Relaxed structures from a DFT study of the aqueous cleavage of the Al-O bond of Al(OH)F(H2O)-OAl(OH)2(H2O) (a cluster model of Al2O3) by water; 3 further explicit waters, hydrolysis

They can include metastable forms and fragments. Learned potentials proposed many of the starting structures.

The products' complex (2 Al, 1 F, 15 H and 10 O atoms, singlet), relaxed in B3LYP-D4 in a continuum of water:
28
pbc="F F F"
O 1.042 1.483 2.206
Al 2.202 0.207 1.771
O 3.665 0.224 2.729
O 2.384 0.374 0.016
O 1.454 -1.399 1.885
Al -1.567 -0.115 -0.369
O -2.005 0.798 -1.88
O -0.916 1.479 0.54
F -3.148 -0.023 0.416
O -0.33 0.036 -3.745
O -0.989 -1.213 1.114
O 0.197 -0.478 -1.112
O -2.131 -1.865 -1.245
H 0.774 1.571 3.132
H 4.063 1.078 2.941
H -2.111 -1.857 -2.216
H 2.645 1.241 -0.326
H -2.95 0.951 -2.008
H -0.769 2.239 -0.043
H -0.157 1.477 1.226
H 0.118 0.797 -4.143
H -1.07 0.42 -3.186
H 1.511 -1.869 2.728
H -1.542 -1.131 1.905
H 1.044 -0.106 -0.699
H 0.249 -0.344 -2.089
H -0.017 -1.313 1.425
H -1.644 -2.661 -0.974

The reactants' complex (2 Al, 1 F, 15 H and 10 O atoms, singlet), relaxed in B3LYP-D4 in a continuum of water:
28
pbc="F F F"
O -0.016 0.23 -2.301
Al -1.039 0.97 -1.066
O -2.725 0.482 -1.092
O -0.718 2.699 -1.123
O -0.403 0.291 0.472
Al 0.949 -0.92 1.108
O 1.811 2.818 -0.138
O 0.266 -0.663 2.769
F 2.22 -2.063 1.558
O -0.25 -2.434 0.663
O 1.592 -1.055 -0.758
O -2.725 -2.053 -0.188
O 2.234 0.604 1.251
H 2.371 0.896 2.166
H -3.289 0.728 -1.838
H 2.41 2.886 -0.897
H -1.285 3.285 -0.602
H 0.894 2.841 -0.524
H 0.642 -1.24 3.444
H -0.864 0.606 1.265
H 0.118 -3.113 0.077
H -1.189 -2.259 0.344
H 2.517 -0.804 -0.898
H 1.038 -0.583 -1.465
H -3.355 -2.126 0.545
H -2.821 -1.122 -0.529
H -0.438 -0.339 -2.959
H 2.056 1.436 0.715
